Relaxed structures from a DFT study of the O vacancy at the threading screw (c-type) dislocation in ZnO (P63mc)

They can include metastable forms and reference structures, such as a clean host or a free molecule. Learned potentials proposed many of the starting structures, and made any amorphous part.

The defect in the dipole's cell (O335Zn336, charge +2), relaxed in r2SCAN:
671
Lattice="17.7143 -19.567 2.6031 20.9673 19.567 -2.603 0 0 10.4225" pbc="T T T"
O 27.639 12.127 -1.499
O 18.002 12.154 -1.356
O 24.43 12.137 -1.297
O 16.347 14.977 -1.281
O 21.21 12.141 -1.246
Zn 14.751 10.248 -1.051
O 19.567 14.977 -1.095
O 22.808 14.959 -1.078
Zn 16.394 7.485 -0.863
Zn 27.692 10.25 -0.925
Zn 26.072 7.455 -0.797
Zn 17.99 10.261 -0.779
Zn 16.343 13.038 -0.8
O 21.156 17.764 -0.779
Zn 19.605 7.45 -0.681
Zn 22.844 7.451 -0.66
Zn 21.22 10.251 -0.673
Zn 24.456 10.254 -0.723
Zn 26.081 13.046 -0.708
Zn 17.99 4.655 -0.603
Zn 24.465 4.654 -0.572
Zn 22.835 13.047 -0.581
Zn 19.593 13.056 -0.606
Zn 21.225 4.661 -0.507
Zn 17.935 15.831 -0.428
Zn 21.2 15.832 -0.356
O 35.626 1.862 -0.203
O 5.125 4.651 -0.114
Zn 1.874 0.895 0.124
Zn 5.111 0.887 0.099
O 8.304 4.773 0.075
Zn 14.597 -0.891 0.156
Zn 27.531 -0.825 0.235
Zn 8.311 0.844 0.179
Zn 37.317 0.889 0.207
O 9.768 2.121 0.159
O 32.384 1.866 0.288
O 34.081 4.667 0.259
Zn 34.104 0.822 0.444
O 9.997 7.464 0.408
Zn 16.344 -3.663 0.491
Zn 26.029 -3.676 0.531
Zn 6.73 3.662 0.494
O 11.651 4.647 0.588
O 11.601 10.274 0.569
Zn 11.543 1.537 0.736
O 30.834 4.632 0.708
O 30.929 -4.622 0.768
Zn 13.126 -3.586 0.835
Zn 8.285 6.575 0.845
O 13.218 7.474 0.779
Zn 27.585 -6.603 0.948
Zn 30.579 -1.497 0.866
Zn 9.832 3.917 0.911
O 29.244 7.44 0.904
O 14.807 10.296 0.931
Zn 29.091 -3.985 1.035
Zn 32.563 3.752 1.043
O 8.268 -4.611 1.077
O 29.23 1.814 1.091
O 13.45 1.992 1.06
O 14.841 4.699 1.119
O 16.428 7.481 1.117
O 27.628 10.24 1.055
Zn 11.561 -6.49 1.226
O 9.947 -1.71 1.187
O 27.625 4.633 1.157
Zn 11.543 6.521 1.207
O 26.026 7.439 1.182
O 18.01 10.305 1.199
O 16.377 13.152 1.175
Zn 30.919 6.516 1.347
O 19.612 7.449 1.299
O 22.826 7.443 1.32
O 21.213 10.277 1.306
O 24.422 10.272 1.256
O 26.025 13.089 1.274
Zn 9.947 -9.313 1.371
Zn 30.848 -6.528 1.366
O 5.079 -4.612 1.404
O 18 4.614 1.378
O 24.443 4.61 1.41
Zn 13.139 9.335 1.389
O 19.596 13.116 1.371
O 22.808 13.092 1.397
Zn 9.965 -3.687 1.492
O 32.324 -1.77 1.501
Zn 31.022 1.256 1.474
O 21.221 4.619 1.474
Zn 29.301 9.319 1.527
O 17.946 15.933 1.543
Zn 8.343 -6.506 1.601
O 6.691 -1.811 1.575
O 16.366 1.768 1.636
O 26.104 1.787 1.601
Zn 13.153 3.823 1.636
Zn 29.303 3.758 1.596
Zn 14.758 6.584 1.643
Zn 14.73 12.139 1.587
O 21.179 15.897 1.621
O 19.608 1.804 1.717
O 22.86 1.804 1.726
Zn 27.685 6.536 1.705
Zn 16.364 9.35 1.712
Zn 27.657 12.084 1.739
O 3.461 -1.809 1.756
O 35.56 -1.775 1.842
Zn 26.055 9.315 1.793
Zn 32.375 -3.765 1.853
Zn 17.973 6.519 1.89
Zn 24.449 6.518 1.931
Zn 19.587 9.328 1.892
Zn 22.826 9.323 1.92
Zn 24.44 12.124 1.935
Zn 17.954 12.152 1.868
Zn 16.269 14.973 1.918
Zn 6.747 -3.742 1.997
O 21.219 -0.981 2.043
Zn 16.341 3.719 1.972
Zn 26.079 3.731 2.017
Zn 21.211 6.525 1.991
Zn 21.196 12.126 1.983
O 17.936 -0.996 2.054
O 24.49 -0.982 2.076
O 1.859 0.97 2.106
O 5.125 0.979 2.087
Zn 19.549 14.929 2.139
Zn 3.49 -3.737 2.184
O 14.566 -1.054 2.192
O 27.73 -0.968 2.232
Zn 11.049 -0.637 2.247
O 8.355 1.013 2.182
O 37.276 0.97 2.188
Zn 19.587 3.731 2.152
Zn 22.833 3.732 2.165
Zn 22.809 14.913 2.151
O 19.587 -3.754 2.336
Zn 8.248 -0.925 2.264
Zn 14.644 0.952 2.258
Zn 27.742 0.997 2.269
O 19.586 -14.919 2.448
O 22.85 -3.746 2.36
Zn 5.104 -0.962 2.443
Zn 17.972 0.944 2.425
Zn 24.482 0.962 2.438
O 34.015 0.964 2.417
Zn 21.15 17.696 2.432
O 21.215 -6.525 2.531
O 16.327 -3.758 2.471
O 26.114 -3.726 2.526
Zn 1.85 -0.96 2.518
Zn 21.222 0.95 2.455
O 6.752 3.755 2.484
O 16.328 -14.922 2.564
O 17.969 -12.133 2.63
O 21.214 -12.12 2.593
O 19.593 -9.325 2.622
O 17.971 -6.531 2.585
O 24.472 -6.521 2.638
Zn 33.887 -1.006 2.596
Zn 37.248 -0.967 2.567
O 24.431 -12.075 2.71
O 16.357 -9.339 2.742
O 22.829 -9.302 2.656
O 11.55 1.122 2.684
O 14.733 -12.112 2.823
O 14.725 -6.575 2.794
O 13.076 -3.8 2.824
Zn 16.297 -1.809 2.821
Zn 19.575 -1.83 2.765
Zn 22.831 -1.823 2.787
Zn 3.499 1.822 2.817
O 8.353 6.572 2.821
O 26.084 -9.318 2.853
O 27.697 -6.52 2.927
Zn 26.048 -1.799 2.93
Zn 6.719 1.823 2.907
O 9.954 3.852 2.864
Zn 17.988 -15.885 3.042
Zn 21.214 -15.891 2.999
O 13.104 -9.323 3.009
Zn 21.206 -4.622 3.033
O 29.314 -3.752 2.973
Zn 35.707 1.799 3.031
O 32.46 3.698 3.016
O 9.997 9.329 3.011
O 11.485 -12.125 3.14
Zn 17.978 -4.621 3.091
Zn 24.438 -4.617 3.123
Zn 5.106 4.634 3.106
Zn 14.778 -15.902 3.245
Zn 19.606 -13.083 3.183
Zn 22.818 -13.084 3.222
Zn 21.21 -10.26 3.249
Zn 19.601 -7.441 3.204
Zn 22.815 -7.424 3.235
O 11.487 -6.51 3.207
Zn 9.823 1.92 3.208
O 11.605 6.5 3.189
Zn 16.385 -13.079 3.3
Zn 18.001 -10.27 3.29
Zn 16.396 -7.454 3.33
Zn 14.775 -4.672 3.291
Zn 29.071 -1.867 3.277
O 30.859 0.813 3.308
O 30.854 6.464 3.33
Zn 24.408 -10.23 3.373
O 9.883 -9.318 3.351
Zn 26.017 -7.448 3.436
O 30.921 -6.455 3.35
Zn 13.191 -1.936 3.384
Zn 8.259 4.683 3.379
O 13.208 9.302 3.368
Zn 14.779 -10.244 3.482
Zn 27.59 -4.649 3.464
O 9.755 -3.839 3.462
Zn 32.575 1.795 3.513
Zn 34.155 4.641 3.461
O 29.246 9.287 3.508
Zn 13.177 -13.038 3.566
Zn 27.645 -10.243 3.637
Zn 13.166 -7.444 3.629
O 8.243 -6.551 3.583
O 13.151 3.588 3.605
O 29.247 3.625 3.578
O 14.794 6.463 3.618
Zn 9.929 7.449 3.626
O 14.814 12.124 3.564
O 27.646 6.463 3.684
O 16.41 9.295 3.689
O 27.625 12.097 3.719
Zn 11.557 -10.253 3.79
Zn 29.245 -7.434 3.769
Zn 11.539 -4.618 3.795
O 32.437 -3.51 3.819
Zn 11.482 4.639 3.841
O 26.032 9.288 3.772
Zn 11.541 10.261 3.803
O 18.011 12.128 3.845
Zn 30.932 4.605 3.934
O 18.008 6.466 3.868
O 24.438 6.461 3.91
O 19.617 9.297 3.87
O 22.829 9.298 3.899
O 24.433 12.131 3.915
O 16.401 14.967 3.895
Zn 9.947 -7.451 3.997
Zn 30.802 -4.631 4.013
O 6.661 -3.652 3.987
O 11.338 -1.387 3.951
O 16.385 3.644 3.95
O 26.057 3.622 3.997
O 21.225 6.477 3.968
Zn 13.126 7.438 4.026
O 21.217 12.127 3.963
O 19.609 3.671 4.129
O 22.837 3.664 4.142
Zn 29.309 7.429 4.127
O 19.595 14.953 4.12
O 22.825 14.952 4.132
O 3.439 -3.675 4.164
O 8.159 -0.796 4.245
Zn 29.376 1.771 4.236
Zn 14.749 10.24 4.163
Zn 9.545 -2.142 4.334
O 14.636 0.835 4.259
O 27.693 0.781 4.264
Zn 12.802 1.725 4.315
Zn 14.7 4.607 4.311
Zn 16.355 7.43 4.344
Zn 27.686 10.221 4.295
Zn 8.263 -4.761 4.359
O 5.03 -0.883 4.424
O 17.964 0.886 4.402
O 21.231 0.89 4.433
O 24.489 0.873 4.417
Zn 27.707 4.628 4.371
Zn 26.074 7.433 4.414
Zn 17.979 10.238 4.423
Zn 16.359 13.041 4.379
O 21.199 17.756 4.416
O 1.801 -0.897 4.498
O 37.202 -0.896 4.547
Zn 19.592 7.435 4.526
Zn 21.217 10.238 4.536
Zn 24.456 10.246 4.486
Zn 26.08 13.048 4.504
Zn 5.087 -4.653 4.629
O 33.807 -0.883 4.574
Zn 17.952 4.633 4.61
Zn 24.472 4.633 4.64
Zn 22.841 7.439 4.551
Zn 19.595 13.034 4.602
Zn 22.838 13.04 4.629
O 19.627 -1.874 4.748
Zn 21.216 4.647 4.702
O 16.366 -1.878 4.81
O 22.918 -1.87 4.769
Zn 16.264 1.849 4.767
O 3.495 1.866 4.799
Zn 17.966 15.814 4.77
Zn 21.219 15.827 4.847
Zn 6.659 -1.873 4.895
O 26.271 -1.854 4.91
Zn 32.036 -1.848 4.864
Zn 26.141 1.845 4.858
O 6.799 1.859 4.892
Zn 19.583 1.867 4.935
Zn 22.857 1.863 4.949
O 17.962 -15.826 5.023
O 21.215 -15.822 4.979
O 21.247 -4.643 5.014
Zn 3.442 -1.879 4.99
Zn 35.537 -1.857 4.988
O 35.608 1.846 5.021
O 17.979 -4.649 5.072
O 24.534 -4.631 5.108
O 29.792 -1.818 5.081
O 10.125 1.881 5.139
O 5.147 4.64 5.09
O 14.718 -15.844 5.223
O 19.598 -13.04 5.162
O 22.84 -13.026 5.203
O 21.225 -10.233 5.23
O 19.607 -7.441 5.185
O 22.863 -7.421 5.215
O 16.346 -13.046 5.28
O 17.986 -10.259 5.269
O 24.465 -10.211 5.35
O 16.382 -7.487 5.308
O 14.792 -4.772 5.272
Zn 17.998 -0.895 5.273
Zn 21.254 -0.905 5.267
Zn 24.541 -0.897 5.302
Zn 1.874 0.896 5.334
Zn 5.138 0.889 5.314
O 8.405 4.652 5.349
O 26.118 -7.422 5.411
O 27.822 -4.596 5.429
O 13.326 -2.121 5.358
Zn 14.791 -0.852 5.374
Zn 27.932 -0.873 5.405
Zn 8.479 0.884 5.386
Zn 37.302 0.881 5.421
O 34.118 4.727 5.44
Zn 17.97 -17.746 5.467
O 13.111 -13.043 5.542
O 14.728 -10.245 5.462
O 32.479 2.025 5.475
O 13.097 -7.461 5.613
Zn 19.612 -3.678 5.567
Zn 22.859 -3.68 5.583
Zn 34.059 0.822 5.627
O 10.008 7.447 5.606
Zn 19.604 -14.94 5.68
O 29.351 -7.438 5.747
Zn 16.371 -3.665 5.683
Zn 6.744 3.659 5.723
Zn 16.385 -14.941 5.798
Zn 21.21 -12.114 5.824
O 11.492 -10.273 5.772
Zn 17.998 -6.48 5.811
Zn 21.218 -6.475 5.763
O 11.441 -4.644 5.794
Zn 26.102 -3.657 5.763
O 11.636 4.641 5.814
O 11.602 10.253 5.783
Zn 18 -12.133 5.864
Zn 19.605 -9.297 5.854
Zn 22.816 -9.279 5.892
Zn 24.45 -6.468 5.872
Zn 11.549 -1.537 5.941
O 30.817 4.625 5.934
Zn 14.786 -12.116 6.049
Zn 24.405 -12.089 5.955
Zn 16.402 -9.331 5.977
O 9.873 -7.468 5.981
Zn 14.811 -6.574 6.045
O 31.009 -4.619 5.992
Zn 8.335 6.491 6.039
O 13.205 7.445 6.003
Zn 26.046 -9.292 6.08
Zn 27.679 -6.469 6.136
Zn 13.263 -3.917 6.109
Zn 9.959 3.585 6.056
O 29.238 7.459 6.109
O 14.807 10.262 6.142
Zn 13.162 -9.323 6.238
Zn 29.35 -3.552 6.153
O 8.248 -4.695 6.335
O 9.639 -1.991 6.276
O 29.072 1.921 6.264
Zn 32.62 3.887 6.277
O 14.817 4.613 6.284
O 16.411 7.443 6.321
O 27.644 10.282 6.274
Zn 11.56 -12.136 6.372
Zn 11.549 -6.52 6.409
O 13.142 1.712 6.387
Zn 30.916 1.696 6.4
O 27.577 4.684 6.354
Zn 11.526 6.49 6.443
O 26.018 7.47 6.392
O 18.022 10.251 6.402
O 16.434 13.039 6.36
Zn 30.909 6.531 6.549
O 19.617 7.434 6.506
O 22.829 7.442 6.531
O 21.223 10.267 6.516
O 24.428 10.284 6.465
O 26.046 13.105 6.484
Zn 9.949 -9.334 6.58
Zn 30.855 -6.498 6.601
O 5.083 -4.609 6.61
O 17.999 4.615 6.594
O 24.441 4.609 6.621
Zn 13.139 9.309 6.598
O 19.618 13.087 6.583
O 22.827 13.091 6.608
Zn 13.122 3.688 6.7
O 21.224 4.616 6.683
Zn 29.306 9.336 6.739
Zn 8.332 -6.584 6.85
Zn 9.939 -3.823 6.847
O 32.461 -1.726 6.816
O 16.393 1.809 6.765
O 26.108 1.764 6.847
Zn 29.228 3.831 6.843
Zn 14.744 6.505 6.817
Zn 14.746 12.108 6.781
O 18.006 15.905 6.759
O 21.219 15.893 6.828
O 6.723 -1.769 6.869
O 19.615 1.806 6.918
O 22.863 1.799 6.932
Zn 27.673 6.573 6.918
Zn 16.363 9.313 6.912
Zn 32.451 -3.738 7.028
O 3.479 -1.806 6.972
O 35.688 -1.805 6.978
Zn 26.069 9.345 7.003
Zn 17.973 6.519 7.098
Zn 24.456 6.519 7.137
Zn 19.606 9.306 7.104
Zn 22.842 9.321 7.129
Zn 18.002 12.081 7.086
Zn 24.466 12.134 7.144
Zn 6.749 -3.722 7.197
O 21.25 -0.984 7.25
Zn 16.339 3.738 7.193
Zn 26.074 3.717 7.222
Zn 21.218 6.519 7.199
Zn 21.226 12.113 7.195
Zn 16.425 14.799 7.164
O 17.976 -0.987 7.262
O 24.54 -0.998 7.282
O 1.871 0.974 7.317
O 5.151 0.991 7.299
Zn 19.613 14.896 7.345
Zn 3.5 -3.735 7.4
O 27.934 -1.095 7.392
O 14.745 -1.016 7.375
Zn 12.033 0.646 7.448
O 8.518 1.048 7.422
O 37.28 0.97 7.406
Zn 19.59 3.731 7.354
Zn 22.835 3.727 7.371
Zn 22.85 14.911 7.362
O 17.927 -17.704 7.451
O 19.608 -3.751 7.548
Zn 8.451 -0.959 7.485
Zn 14.837 0.923 7.459
Zn 27.745 0.908 7.463
O 22.867 -3.757 7.563
Zn 24.473 0.945 7.646
Zn 17.981 0.954 7.618
O 34 0.992 7.628
O 19.593 -14.924 7.66
O 21.225 -6.533 7.742
O 16.348 -3.758 7.674
O 26.121 -3.76 7.737
Zn 1.875 -0.956 7.731
Zn 5.121 -0.949 7.668
Zn 21.224 0.948 7.66
O 6.763 3.752 7.703
Zn 21.239 17.681 7.661
O 16.335 -14.923 7.778
O 17.976 -12.135 7.843
O 21.225 -12.13 7.804
O 19.6 -9.331 7.833
O 17.981 -6.535 7.792
O 24.473 -6.531 7.85
Zn 34.183 -0.957 7.78
Zn 37.325 -0.968 7.777
Zn 31.405 -0.537 7.764
O 24.467 -12.125 7.93
O 22.842 -9.323 7.869
O 11.547 -1.118 7.883
O 14.75 -12.091 8.027
O 16.367 -9.333 7.954
O 14.746 -6.567 8.022
Zn 19.609 -1.827 7.979
Zn 22.866 -1.833 7.985
Zn 3.519 1.827 8.021
O 10.011 3.798 8.045
O 8.363 6.571 8.015
O 26.085 -9.339 8.056
O 27.707 -6.566 8.108
O 13.14 -3.851 8.062
O 29.355 -3.779 8.144
Zn 16.383 -1.825 8.093
Zn 26.137 -1.821 8.067
Zn 6.792 1.805 8.057
Zn 21.226 -15.892 8.208
O 13.106 -9.317 8.218
Zn 21.224 -4.627 8.243
Zn 35.722 1.825 8.236
O 32.493 3.794 8.245
O 9.985 9.316 8.223
Zn 17.992 -15.889 8.252
Zn 18.001 -4.627 8.291
Zn 24.447 -4.627 8.347
O 30.858 1.194 8.261
Zn 5.116 4.619 8.328
Zn 14.774 -15.9 8.437
Zn 19.612 -13.087 8.395
Zn 22.829 -13.095 8.436
O 11.485 -12.116 8.354
Zn 19.61 -7.445 8.415
Zn 22.823 -7.441 8.445
O 11.488 -6.494 8.393
Zn 13.274 -1.918 8.4
O 11.602 6.509 8.424
Zn 16.388 -13.078 8.509
Zn 18.007 -10.273 8.505
Zn 21.216 -10.268 8.461
Zn 8.315 4.669 8.517
O 30.849 6.496 8.528
Zn 24.423 -10.267 8.575
O 9.885 -9.293 8.561
Zn 16.416 -7.457 8.555
Zn 26.026 -7.464 8.627
O 30.922 -6.493 8.582
Zn 14.839 -4.676 8.576
Zn 27.643 -4.679 8.589
Zn 9.894 1.933 8.604
O 13.21 9.316 8.579
Zn 14.786 -10.229 8.696
Zn 29.194 -1.942 8.699
Zn 32.639 1.928 8.748
O 13.327 3.838 8.67
Zn 34.203 4.691 8.709
O 29.247 9.304 8.718
Zn 13.196 -12.995 8.779
Zn 27.643 -10.265 8.844
Zn 13.167 -7.436 8.829
O 8.296 -6.457 8.825
O 9.943 -3.583 8.817
O 29.233 3.665 8.817
O 14.843 6.552 8.798
Zn 9.923 7.439 8.847
O 14.816 12.132 8.765
O 27.644 6.488 8.897
O 16.424 9.335 8.893
Zn 11.555 -10.24 9.004
Zn 29.24 -7.454 8.987
Zn 11.613 -4.633 9.047
O 32.613 -3.793 8.987
Zn 11.547 4.617 9.012
O 26.036 9.308 8.982
Zn 11.531 10.239 9.011
Zn 30.926 4.648 9.148
O 18.021 6.483 9.08
O 24.44 6.477 9.118
O 19.619 9.311 9.085
O 22.829 9.309 9.11
Zn 9.966 -7.432 9.229
Zn 30.838 -4.642 9.197
O 6.705 -3.645 9.176
O 11.744 1.38 9.161
O 16.417 3.649 9.183
O 26.052 3.65 9.204
O 21.23 6.488 9.179
Zn 13.141 7.448 9.218
O 19.629 3.675 9.335
Zn 29.309 7.451 9.345
O 3.478 -3.675 9.379
O 30.986 -1.334 9.395
O 14.914 0.792 9.441
O 22.839 3.675 9.35
Zn 6.736 -7.426 9.548
Zn 8.396 -4.604 9.526
Zn 10.311 -1.724 9.536
O 8.464 -0.842 9.486
O 27.679 0.781 9.46
Zn 29.352 1.835 9.519
Zn 13.535 2.14 9.537
O 5.132 -0.893 9.646
O 18.037 0.876 9.599
O 21.243 0.888 9.64
O 24.465 0.881 9.626
Zn 27.69 4.664 9.6
Zn 14.82 4.759 9.566
O 1.869 -0.9 9.712
Zn 5.142 -4.635 9.842
O 34.151 -0.863 9.762
O 37.314 -0.895 9.76
Zn 32.728 -2.13 9.923
Zn 6.837 -1.854 9.998
O 19.57 -1.877 9.961
O 22.824 -1.886 9.967
O 3.484 1.871 10.004
O 6.734 1.874 10.047
Zn 26.107 1.874 10.034
O 16.275 -1.865 10.079
O 26.042 -1.894 10.052
Zn 16.418 1.869 10.084
O 17.965 -15.823 10.232
O 21.219 -15.818 10.187
O 21.204 -4.652 10.224
Zn 3.523 -1.877 10.195
Zn 19.622 1.88 10.156
Zn 22.849 1.881 10.165
O 24.456 -4.659 10.327
O 17.938 -4.645 10.276
O 12.945 -1.886 10.331
Zn 35.748 -1.921 10.293
O 14.718 -15.825 10.421
O 19.591 -13.038 10.374
O 22.831 -13.043 10.414
O 21.207 -10.24 10.44
O 19.579 -7.44 10.395
O 22.827 -7.439 10.424
O 16.344 -13.037 10.49
O 17.967 -10.244 10.483
O 16.337 -7.442 10.531
O 14.678 -4.652 10.547
Zn 17.939 -0.895 10.491
Zn 21.191 -0.901 10.48
Zn 24.407 -0.889 10.509
O 24.436 -10.244 10.552
O 26.043 -7.5 10.607
O 27.61 -4.796 10.568
Zn 17.982 -17.74 10.675
O 14.724 -10.228 10.674
O 28.952 -2.167 10.679
O 13.121 -13.013 10.756
O 13.08 -7.447 10.81
Zn 19.578 -3.68 10.777
Zn 22.808 -3.684 10.8
Zn 19.609 -14.938 10.89
Zn 16.393 -14.933 11.005
Zn 21.208 -12.121 11.035
O 11.49 -10.254 10.982
O 29.317 -7.452 10.972
Zn 17.979 -6.472 11.029
Zn 21.195 -6.481 10.974
O 11.447 -4.642 11.021
Zn 17.997 -12.121 11.074
Zn 19.595 -9.296 11.065
Zn 22.803 -9.295 11.099
Zn 24.416 -6.492 11.077
Zn 24.405 -12.12 11.154
Zn 16.388 -9.296 11.188
O 9.881 -7.446 11.206
Zn 14.754 -6.49 11.241
Zn 14.798 -12.093 11.269
Zn 26.012 -9.35 11.295
Zn 13.159 -9.3 11.45
Zn 11.558 -12.116 11.581
O 17.938 -17.696 12.657
